Calculations on dissociation of adsorbed Rh(cyclo[CCHCHCHCH])(CH₂CHCHCH₂) into Rh(CH₂CHCHCH₂)* and cyclo[CCHCHCHCH]* on Rh(211) with harmonic transition-state theory on r2SCAN+rVV10//rev-vdW-DF2 (remark: the same calculation in rev-vdW-DF2 missed its lab check on barriers; an adsorbate's ring lies on the surface, and has nearly left its metal; no saddle, and the path may rise further; the slab's lower magnetic state isn't used) yield a log10(k1/s⁻¹), forward step, T = 200 °C of 7.2, a log10(k1/s⁻¹), forward step, T = 300 °C of 8.2 and a log10(k1/s⁻¹), forward step, T = 400 °C of 8.9.
Calculations on the reaction RuOF4* → RuOF3* + F* on Ru(0001) precovered with 11.8 Si per nm² (1.02 nm² cell) with harmonic transition-state theory on RPBE//rev-vdW-DF2 (remark: the surface itself rearranges; an adsorbed state may be short-lived; it may split as it lands; the layer has a lower arrangement that the search missed; may be too fast, as any rise to the separated fragments isn't counted; further bonds break past the saddle) yield a log10(k1/s⁻¹), forward step, T = 200 °C of 13.0, a log10(k1/s⁻¹), forward step, T = 300 °C of 13.1 and a log10(k1/s⁻¹), forward step, T = 400 °C of 13.1.
With harmonic transition-state theory on r2SCAN+rVV10//rev-vdW-DF2, we obtain for the decomposition of surface-bound CH₃CH₂CH₂CH₂ to surface-bound CH₃CH₂CH₂CH and hydrogen adatom on Ir(100) (remark: the same calculation in rev-vdW-DF2 missed its lab check on barriers) a log10(k1/s⁻¹), forward step, T = 200 °C of 12.4, a log10(k1/s⁻¹), forward step, T = 300 °C of 12.5, a log10(k1/s⁻¹), forward step, T = 400 °C of 12.7 and a log10(k_rev/s⁻¹) at 300 °C, per site at unit coverages of 7.2.